Q: What does r2SCAN meta-GGA give for NbCoSn half-Heusler?
A: The mean Bader atomic volume of niobium is 15.5 Å3, the mean Bader atomic volume of cobalt is 15.5 Å3 and the mean Bader atomic volume of tin is 21.1 Å3.

Q: What does HSE06 hybrid DFT give for Cs2Sc2PaSe6 in C2/m?
A: The computed Eg (direct) is 1.83 eV.